{"formula": "AgHf", "sg": "P4/nmm, #129", "case": "(001) facet, 13.1 Å film", "xc": "DFT (r2SCAN)", "density of states within about 0.2 eV of the Fermi level [states/eV per atom]": 0.845}